First-principles data

Cl on Se's site in zinc-blende ZnSe [F-43m] (in its lowest form at each charge) was studied in HSE06 (remark: not checked against measurements), where its relaxation volume ΔV_rel of the +1 charge state, Fermi energy at the valence band edge equals 5.6 Å³, its relaxation volume in charge state +1 with the Fermi level at the conduction band minimum equals 17.2 Å³, its sensitivity of the defect formation energy to biaxial tensile strain in the (001) plane, charge state +1, electron chemical potential at the VBM equals -19 meV/% and its dE_f/dε (uniaxial stress ∥ [110], tensile ε > 0, q = +1, EF = E_VBM) equals -9 meV/%.
Within r²SCAN ΔSCF on r²SCAN+rVV10 geometries, a C atom (in C7H9MgO3; bonded to H and 2 C; C-C 1.37 to 1.50 Å) of the adsorbed product of the step O-Mg(EtCp)* + O3 → O-Mg(EtCpO3)* (earlier: Mg(EtCp)2 binds at O-H and loses EtCp as EtCpH) on α-cristobalite SiO2(101) with 4.9 single silanols per nm² (coverage 0.61 per nm²) (remark: its lab check passed, but had no case like this; the product may have lower forms) is found to have a C 1s core-level binding energy (CLBE, from the surface's pre-adsorption vacuum level, aligned to one measured peak) of 288.97 eV.
The removal of one surface atom as SiI3(g) on initially bare Si(111), with adatoms and rest atoms (2×2), after adsorbing 11.7 I per nm² (1.53 nm² cell) was studied in r²SCAN+rVV10 (remark: not checked against measurements; a rebuilt layer, which a real surface needn't reach; an upper bound), where its minimum removal energy over the sites sampled, any ligands coming from the surface equals 1.15 eV.
Within r²SCAN+rVV10//rev-vdW-DF2, SiH2CH3 adsorbed on the Si-terminated CoSi2(111) surface precovered with 16.1 Si atoms/nm² (slab cell with a surface area of 1.12 nm²) (remark: the same calculation in rev-vdW-DF2 missed its lab check on clean surfaces) is found to have a formation energy referenced to gas-phase CH4, SiH4 and H2 of -0.63 eV and an adsorption energy relative to that on the clean surface (positive = destabilized) of 0.12 eV.
cubic AlCo [Pm-3m] ([111] tensile test at a constant confining pressure of 4 GPa, other stresses relaxed, stress and strain measured from the hydrostatically compressed state) was studied in r2SCAN (remark: run without spin, though a magnetic state lies lower at the highest stress), where its ΔV/V0 at 1% tensile strain equals 0.6 %, its ΔV/V0 at 2.5% tensile strain equals 1.6 %, its ΔV/V0 at 5% tensile strain equals 3.1 %, its ΔV/V0 at 7.5% tensile strain equals 4.6 %, its ΔV/V0 at 10% tensile strain equals 6.0 % and its ΔV/V0 at 12.5% tensile strain equals 7.4 %.
Within r2SCAN, N on O's site next to Y on Zr's site in HfZrO4 [Pc] (an ordered alloy, in its lowest form at each charge) (remark: not checked against measurements) is found to have an algebraically smallest eigenvalue of Pij, the elastic dipole tensor, in the 0 charge state (positive if the crystal expands) of 3.8 eV, a median of the three elastic dipole tensor eigenvalues for the defect with charge 0 (positive when the crystal tends to expand) of 15.9 eV and a largest principal value of the elastic dipole tensor in charge state 0 (positive for lattice expansion) of 21.7 eV.
Within binary-encounter-Bethe (BEB) theory on G0W0 levels//ωB97X-D3(BJ), gaseous SiO(OH) (name: hydroxooxosilicon) (remark: not checked against measurements) is found to have a 100 eV total electron ionisation (EI) cross-section of 6.44 Å², a 200 eV total electron ionisation (EI) cross-section of 5.34 Å², a 500 eV total electron ionisation (EI) cross-section of 3.25 Å² and a 1000 eV total electron ionisation (EI) cross-section of 1.99 Å².
Within HSE06 ΔSCF on r²SCAN+rVV10 geometries, an N atom (bonded to 2 C and Hf) of intact adsorbed Hf(NEtMe)4 on bare MgO(100) (coverage 0.71 per nm²) (remark: its lab check passed, but had no case like this) is found to have a N 1s core-level binding energy (CLBE, from the surface's pre-adsorption vacuum level, aligned to one measured peak) of 401.75 eV.
Within binary-encounter-Bethe (BEB) theory on G0W0 levels//ωB97X-D3(BJ), gaseous GeO (name: germanium monoxide) (remark: not checked against measurements) is found to have a 100 eV total electron ionisation (EI) cross-section of 4.93 Å², a 200 eV total electron ionisation (EI) cross-section of 3.92 Å², a 500 eV total electron ionisation (EI) cross-section of 2.31 Å² and a 1000 eV total electron ionisation (EI) cross-section of 1.40 Å².
An In atom (bonded to 5 O; 3.15 Å from the defect) at interstitial H (charge -1; as a hydroxyl; nearest metals Ga at 2.6 Å, In at 2.6 Å, In at 2.6 Å, Ga at 3.1 Å and In at 3.2 Å) in amorphous In-Ga-O with In:Ga = 1:1 was studied in r2SCAN (remark: such values missed their lab check, which had only other elements; a learned potential made the glass; it may ionize in a larger cell; metals trap two of the electrons, and in HSE06 such forms are almost never as stable as charge +1; includes a lasting rearrangement of the glass), where its ¹¹⁵In quadrupole coupling C_Q (eQV_zz/h) equals 224 MHz and its electric field gradient asymmetry parameter equals 0.85.
Within ωB97X-D3(BJ), the reactant-side complex (gas-phase ligand exchange, RhCl(PF3)2 + SiH2I2 → RhI(PF3)2 + SiH2ClI) (multiplicity: singlet) is found to have a S − S(separated reactants) at 298 K and 1 bar of -183.7 J/(mol K) and a Hirshfeld charge of the first reactant fragment of -0.14 e.
Within r²SCAN on r²SCAN+rVV10 geometries, a surface Al atom (bonded to 8 Al, and to O of the adsorbate; 0.3 Å above the adsorbate-free surface's top heavy atom; one of 2 alike) beside the adsorbed product of the step Cu(acac)2 → Cu(acac)* + acac* on pristine Al(111) (at a coverage of 0.91/nm²) (remark: the product may have lower forms) is found to have a ground-state QTAIM charge of Al of 0.74 e and a Bader charge on Al in the core-hole state, including the charge of the hole of -0.49 e.
a single Zn adatom on Rh(100) was studied in PBEsol (remark: the same calculation in r2SCAN+rVV10 missed its lab check on barriers), where its Ea for hopping along the fast-diffusion direction equals 0.650 eV.
A F substitutional on N neighboring a Cd substitutional on Ga in wurtzite GaN [P63mc] (most favourable atomic arrangement for each defect charge) was studied in DD-r²SCAN (remark: not checked against measurements), where its minimum eigenvalue of the elastic dipole tensor P(q = +1), electron chemical potential at the VBM (positive for a defect that expands the host) equals 13.2 eV, its intermediate principal component of the defect elastic dipole in charge state +1, Fermi energy at the valence-band maximum, positive for a defect that expands the host equals 16.0 eV and its P1 in the +1 charge state for EF = Ev (elastic dipole principal values ordered P1 ≥ P2 ≥ P3, positive for dilatation of the crystal) equals 17.3 eV.
Within HSE06 ΔSCF, an O atom (bonded to 2 Si at 1.64 to 1.75 Å with an angle of 106°; 3.0 Å from the defect's centre; 2.1 Å into the amorphous SiO2 from the interface) at interstitial H (charge -1; 1.2 Å into the amorphous SiO2 from the interface) in a stack of SiO2 on 4H-SiC(1-100) (remark: atoms' shifts narrowly missed their lab check; one small model of the interface; its carriers may lie in a trap of the stack's own; atoms move off their sites; the H stays a proton, with its electrons on the stack's own atoms) is found to have an O 1s BE shift vs. the same atom without the defect of -1.89 eV.
C on O's site with added F near the interface of amorphous SiO2 on amorphous InGaZnO4 (1.7 Å into the amorphous InGaZnO4 from interface 1) was studied in r2SCAN (remark: one site in one model; includes a wider rearrangement of the stack; an unsure charge correction; its depth differs with its charge; not checked against measurements), where its passivation energy with respect to molecular F2 for EF at midgap of amorphous InGaZnO4 (exothermic < 0) equals -2.17 eV and its reaction energy of passivation by HF with release of 1/2 H2, Fermi level at midgap of amorphous InGaZnO4 (negative = exothermic) equals 0.65 eV.